DFT results

silicon diffusion along the Σ5 (210)[001] symmetric tilt grain boundary in fcc rhodium by PBEsol (remark: the same calculation in r2SCAN missed its lab check) → relative energy of substitutional Si, referenced to the most stable Si state there 0.00 eV, E(Si_Rh + V_Rh pair) − E(most stable Si state there) 1.22 eV, ΔE_int for Si (interstitial or interstitialcy, relative to the most stable Si state there) 0.09 eV